r²SCAN with HSE06 band edges run on scandium(III) selenide (C2/m), Zr dopant on a Sc site, Wyckoff position 4g (0, 0.33, 0), chemical potential limit giving the lowest defect formation energy finished: defect formation energy ΔHD,q (q = +1, EF = EV) = -1.08 eV, defect formation energy ΔHD,q (q = 0, EF = EV) = 0.30 eV